Computed values

Mn2CoAl in F-43m, +3% biaxial strain in the (110) plane by HSE06 hybrid DFT (remark: doubtful: the run may have ended in a false, metastable or unconverged electronic or spin state) -> volume 13.8 Å³/atom